## attack of the HO<sub>2</sub>⁻ anion on the Si-N bond of the silicon nitride model cluster Si(NHSiH<sub>3</sub>)F<sub>2</sub>-NHSiH<sub>3</sub> in aqueous solution, cleaving it with the O-O bond of the anion preserved, 3 further explicit waters, etchant at 1 mol/L, associative path
r²SCAN-D4/SMD//B3LYP-D4 results
remark: this method missed its lab check
free energy of the pre-reaction complex with respect to the isolated reactants at 25 °C: 11.2 kJ mol⁻¹
Gibbs free energy change at 25 °C from the separated reactants to transition state 1 (Si-O bond-forming step): 22.0 kJ mol⁻¹
ΔG(INT1, adduct) at 25 °C relative to separated reactants: -33.0 kJ mol⁻¹
second-intermediate free energy referenced to the free reactants (adduct, 25 °C): -4.5 kJ mol⁻¹
Gibbs free energy change from the isolated reactants to transition state 3 (silicon–nitrogen bond scission) at 25 °C: 11.2 kJ mol⁻¹
Gibbs energy ΔG of the post-reactive complex relative to the reactants at infinite separation (25 °C): -59.4 kJ mol⁻¹

## the reaction CH3OH* → CH2OH* + H* on Mo(110) precovered with 1.7 C6H6 per nm², 1.75 nm² cell
rev-vdW-DF2 results
remark: this method missed its lab check on clean surfaces' barriers; the clean surface's cell may differ in width
transition-state energy relative to that on the clean surface, both referenced to the gas phase: 0.05 eV

## Ti2CN (space group I41/amd), B migration by the interstitial mechanism, in the fastest direction, within the (001) plane, under 1 bar each of B2H6 and H2, as if the solution stayed dilute and no compound formed
RPBE + harmonic transition-state theory on rescaled r²SCAN geometries and vibrations results
remark: not checked against measurements
log10 permeability in atoms/(m·s) at 100 °C: -31.6
log10 permeability in atoms/(m·s) at 400 °C: -5.3
log10 permeability in atoms/(m·s) at 800 °C: 7.0

## α-cristobalite SiO2(101) with 4.9 single silanols per nm², reaction O-H* + Si(OMe)4 + H2O → O-Si(OMe)3* + MeOH + H2O (first ligand exchange), 1.63 nm² cell
r²SCAN+rVV10 results
remark: the saddle covers only part of the step; charges from the smooth valence density
net Bader charge of the reacting Si at the TS: 3.23 e

## 2H-MoS2 (space group P63/mmc), N on S's site, net spin 1 μB at charge 0 and 0 μB at charge -1
r2SCAN results
remark: depends on the cell's size; such values missed their lab check
structural relaxation energy of the q = 0 state from the atomic positions of the q = -1 state: 0.02 eV
Huang–Rhys factor on the q = 0 potential energy surface, starting from the q = -1 structure: 0.51
effective phonon frequency ħΩ for charge state 0 in the 0/-1 configuration coordinate diagram: 28 meV
structural relaxation energy of the q = -1 state from the atomic positions of the q = 0 state: 0.02 eV
Huang–Rhys factor on the q = -1 potential energy surface, starting from the q = 0 structure: 0.53
effective phonon frequency ħΩ for charge state -1 in the 0/-1 configuration coordinate diagram: 30 meV

## amorphous gallium zinc oxide with an atomic Ga:Zn ratio of 1:1, nearest metal to an H on metal at an O vacancy holding one H (charge +1)
r²SCAN ΔSCF results
remark: not checked against measurements; a learned potential made the glass; without the cell's charged background, about 0.2 eV higher per unit of positive charge
Ga 2p core-level shift (CLS) averaged over 14 Ga sites and referenced to the mean Ga binding energy in the defect-free film: 0.24 eV
ΔE<sub>B</sub>(Ga 2p) relative to the Ga average in the defect-free film (minimum of 14 Ga sites): -0.18 eV
Ga 2p core-level binding energy shift relative to the Ga average in the defect-free film (maximum over 14 sites where the atom is Ga): 0.56 eV

## I-doped CdTe (F-43m, 9.0×10²⁰ cm⁻³, 6.25% of Te sites substituted), periodic array of neutral dopants, at the undoped r2SCAN+rVV10 lattice, no spin-orbit coupling
r2SCAN results
remark: the same calculation in HSE06 missed its lab check; the sampled k-points may miss some valleys
optical bandgap increase of the undoped host with as many excess electrons in a homogeneous neutralizing background: 1.258 eV
m*<sub>e</sub>,opt of the undoped host at matched carrier density with jellium compensation: 0.367 m_e
unscreened ħω_p (undoped host, same electron count, jellium background): 1.84 eV

## bare Ni(111) surface, ordered monolayer of the alcohol C8H18O (R-OH → RO* + ½ H2, R = octyl)
BEEF-vdW on rev-vdW-DF2 geometries results
remark: not checked against measurements; a small difference, which magnifies errors
reaction energy ΔE<sub>r</sub> per molecule inserted into the monolayer (from 3.85 to 4.81 molecules/nm², negative if downhill): -0.7 eV
reaction energy ΔE<sub>r</sub> per molecule inserted into the monolayer (from 4.81 to 5.50 molecules/nm², negative if downhill): 1.0 eV

## initially bare Ge(100), with buckled dimers (p(2×2)), then modified (added F: 6.3 per nm²), recoil ejection of GeF from the surface, kick along the outward normal to the group GeF as a whole, which has 3 Ge-Ge bonds to the surface and whose Ge lies 1.64 Å below the highest atom, 1.28 nm² cell at 0 K, one trajectory after a recoil of 6.209 eV
r²SCAN molecular dynamics results
net restoring force F acting on the recoiling GeF at 15.37 fs: 2.78 eV/Å
net restoring force F acting on the recoiling GeF at 31.95 fs: 3.22 eV/Å
net restoring force F acting on the recoiling GeF at 50.79 fs: 1.56 eV/Å
net restoring force F acting on the recoiling GeF at 73.67 fs: 0.79 eV/Å
net restoring force F acting on the recoiling GeF at 96.55 fs: 0.87 eV/Å
net restoring force F acting on the recoiling GeF at 122.71 fs: 0.77 eV/Å

## GaAs (gallium arsenide), beryllium–selenium defect pair (Be<sub>Ga</sub>–Se<sub>As</sub>), charge 0
r2SCAN results
remark: such values missed their lab check, which had only other elements; one k-point can split like atoms by about 0.3 eV
Ga 2p binding-energy shift from the defect-free crystal in the initial-state approximation (average of 3 atoms 3.2 Å from the defect center): 0.40 eV
Ga 2p binding-energy shift from the defect-free crystal in the initial-state approximation (average of 5 atoms 4.1 Å from the defect center): -0.04 eV
Ga 2p binding-energy shift from the defect-free crystal in the initial-state approximation (average of 3 atoms 4.9 Å from the defect center): -0.06 eV

## rutile O<sub>2</sub>Sn, gallium–nitrogen defect pair (Ga<sub>Sn</sub>–N<sub>O</sub>), charge -1, spin 1/2, about C2v symmetry
HSE06 results
integrated spin density summed over all Ga sites: -0.01 electrons
integrated spin density summed over all N sites: 0.94 electrons
integrated spin density summed over all O sites: 0.07 electrons
integrated spin density summed over all Sn sites: -0.01 electrons

## Ge-doped Zn<sub>2</sub>SnO<sub>4</sub> (P<sub>4122</sub>), 6.25% Ge_Zn, 1.5×10²¹ cm⁻³, periodic array of neutral dopants, site beside 4 O, at the undoped r2SCAN lattice, site symmetry 2, no spin-orbit coupling
r2SCAN results
remark: not checked against measurements; another form is close in energy, and other methods may prefer it; one dopant per cell can't show mixed charge states
number of free carriers each dopant contributes to the host bands: 0.00

## amorphous indium gallium oxide with an atomic In:Ga ratio of 3:1, O atom (bonded to 2 In and 1 Ga; 3.33 Å from the defect) at interstitial H (charge -1; as H on metal; nearest metals Ga at 1.7 Å, In at 2.3 Å, Ga at 2.9 Å, Ga at 3.2 Å and In at 3.3 Å)
LAK on r²SCAN geometries results
remark: such values missed their lab check; a learned potential made the glass; usually not the lowest form at this charge
C_Q(¹⁷O): 4.03 MHz

## zinc-blende InP (space group F-43m), Ag on In's site, net spin 1 μB at charge -1 and 0 μB at charge -2
DD-r²SCAN results
remark: such values missed their lab check
E<sub>em</sub>^vert (e⁻ capture, initial q = -1): 0.65 eV
vertical defect-to-conduction-band transition energy, initial charge -2: 0.89 eV
vertical emission energy for radiative hole capture at charge state -2: 0.59 eV
vertical photoionisation energy for hole release from charge state -1: 0.83 eV

## bare NiAl(110) surface, ordered monolayer of the phosphonic acid C8H19O3P (R-PO(OH)2 → RPO3H* + ½ H2, R = octyl), 3.46 molecules per nm², 2 per cell
rev-vdW-DF2 results
remark: not checked against measurements
average reaction energy per adsorbate (uncoated surface and gas as reference, negative = favourable): -2.83 eV
area-normalized reaction energy with respect to the uncoated substrate and the vapor (negative values favorable): -9.8 eV/nm²
work function Φ of the uncoated substrate: 4.92 eV

## freestanding HfO<sub>2</sub> membrane with (001) faces and 6 cation layers, derived from the monoclinic P21/c polymorph, 2×1 cell, bare, doped with 1 Be for Hf and 1 O vacancy per 53 Å² cell, dopants in the middle layers
r²SCAN+rVV10 results
remark: not checked against measurements; the doped film is only metastable
energy of solution per Be ion, wurtzite BeO taken up, monoclinic HfO<sub>2</sub> given off: 3.089 eV per Be
magnitude of the doping-induced change in the vacuum-level step: 0.97 eV